DFT results

amorphous SiO2 with 4.1 OH groups/nm², surface O atom (bonded to Si, and to Hf of the adsorbate; accepting an H bond from O; 0.4 Å below the adsorbate-free surface's top heavy atom) beside reacted Hf(NEtMe)4 (turned into C12H33HfN4 (with H from the slab, on O)), adsorption density 0.69 nm⁻² | r2SCAN on r2SCAN+rVV10 geometries (remark: one small patch, and a learned potential made the glass; the surface is metastable, as it has a lower form; other products may be lower) | Bader atomic charge q(O) in the electronic ground state: -1.52 e | O Bader charge (core-hole state, incl. hole charge): -0.86 e
clean (0001) face of Al2O3 in the alpha phase, O atom (bonded to C, and to Al of the surface) of intact adsorbed acetic acid, adsorption density 0.73 nm⁻² | r2SCAN on r2SCAN+rVV10 geometries (remark: at best metastable, as a reacted form is lower; less sure, as electrons probably drifted into a level that the hole pulls down) | O Bader charge (core-hole state, incl. hole charge): -0.76 e | core-hole-induced increase in the adsorbate's Bader electron count (overestimates CT): 0.23